Computed values

## TaPd2 (Immm)
r2SCAN results
enthalpy of formation: -0.5 eV atom⁻¹

## Sr5Hg2 (C2/c)
r2SCAN results
enthalpy of formation: -0.4 eV atom⁻¹

## Nd2Mg (Cmcm)
r2SCAN+rVV10 results
enthalpy of formation: -0.1 eV atom⁻¹

## β-As2Te3 (R-3m)
r2SCAN+D4 results
enthalpy of formation: 0.0 eV atom⁻¹
observed: As2Te3 (C2/m): formation enthalpy = -38 kJ/mol